{"compound": "WMoGeSi3", "space_group": "P4mm, tetragonal", "system": "(001) biaxial strain, ε = +2.25%", "method": "DFT-LDA", "mean density of states in a window of roughly ±0.2 eV centred on E_F [states/eV per atom]": 0.113}
{"compound": "TiMoAs2", "space_group": "Pmc2_1, orthorhombic", "system": "-2% strain applied along the [001] axis", "method": "DFT (PBEsol)", "mean density of states in a window of roughly ±0.2 eV centred on E_F [states/eV per atom]": 0.410, "strain energy [meV/atom]": 3.908, "uniaxial stress σ (positive in tension) [GPa]": -3.741}
{"compound": "TiIrGe", "space_group": "P-6m2, hexagonal", "method": "DFT (PBEsol)", "mean density of states in a window of roughly ±0.2 eV centred on E_F [states/eV per atom]": 0.652, "avg. Fermi velocity v_F [10⁵ m/s]": 4.324, "polycrystalline shear modulus in the Voigt-Reuss-Hill approximation [GPa]": 84.61, "E_VRH [GPa]": 224.1, "total energy with respect to the Pnma structure [meV/atom]": 6.96, "Poisson's ratio (Hill)": 0.324}
{"compound": "ZrIrGa5", "space_group": "P4/mmm, tetragonal", "system": "(001) biaxial strain, ε = -2%", "method": "v2-sregTM", "mean density of states in a window of roughly ±0.2 eV centred on E_F [states/eV per atom]": 0.349}
{"compound": "Pt3PdNi4", "space_group": "P4mm", "method": "DFT (PBEsol)", "mean density of states in a window of roughly ±0.2 eV centred on E_F [states/eV per atom]": 1.526, "electron spin polarization in an energy window around E_F [%]": -49.38, "largest local magnetic moment (spin contribution) [μ_B]": 0.759, "MAE per atom (> 0 for easy axis) [meV/atom]": 0.431, "uniaxial magnetocrystalline anisotropy constant K_u (positive for easy axis) [MJ/m³]": 5.409, "orbital moment m_orb of the most strongly magnetic element [μ_B]": 0.035}
{"compound": "TiVN2", "space_group": "C2/m, monoclinic", "method": "r2SCAN meta-GGA", "mean density of states in a window of roughly ±0.2 eV centred on E_F [states/eV per atom]": 0.325}
{"compound": "rock salt ScN", "method": "PBEsol+SOC", "mean density of states in a window of roughly ±0.2 eV centred on E_F [states/eV per atom]": 0.029}
{"compound": "Ge7Si2C", "space_group": "R3m, rhombohedral", "method": "revTPSS", "mean density of states in a window of roughly ±0.2 eV centred on E_F [states/eV per atom]": 0.087}
{"compound": "Pd3Ga", "space_group": "P6_3/mmc, hexagonal", "method": "r2SCAN meta-GGA", "mean density of states in a window of roughly ±0.2 eV centred on E_F [states/eV per atom]": 0.787}
{"compound": "Cu2ZnSi2", "space_group": "C2/m", "system": "+2% biaxial strain in the (001) plane", "method": "r2SCAN meta-GGA", "mean density of states in a window of roughly ±0.2 eV centred on E_F [states/eV per atom]": 0.307, "mean in-plane normal stress in the tension-positive convention [GPa]": 3.181}
{"compound": "MoOs3", "space_group": "Pmmn, orthorhombic", "system": "(100) biaxial strain, ε = -0.75%", "method": "OFR2", "mean density of states in a window of roughly ±0.2 eV centred on E_F [states/eV per atom]": 0.790}
{"compound": "WGeO4", "space_group": "P4/mmm", "method": "DFT-LDA", "mean density of states in a window of roughly ±0.2 eV centred on E_F [states/eV per atom]": 0.532}